Simulation summary

Compound; Case; Method; Remark; O K-edge XANES centroid over 528–548 eV, mean of the 3 sites coordinated to 2 Ga and 1 Zn, with 1 eV broadening and energies calibrated to the measured ZnO peak [eV]; O K-edge XANES centroid over 528–548 eV, mean of the 3 sites coordinated to 2 In and 2 Zn, with 1 eV broadening and energies calibrated to the measured ZnO peak [eV]; O K-edge XANES centroid over 528–548 eV, mean of the 3 sites coordinated to 1 In and 2 Ga, with 1 eV broadening and energies calibrated to the measured ZnO peak [eV]; Normalized first moment of the O K-edge absorption spectrum over 528–548 eV (1 eV broadening, calibrated to the measured ZnO peak, 8-site average for O bound to 1 In, 1 Ga and 1 Zn) [eV]
amorphous InGaZnO4 of low density (5.24 g/cm³); random O atom, defect-free; r2SCAN with a full core hole; "such values missed their lab check; a learned potential made the glass"; 538.75; 538.44; 538.43; 538.43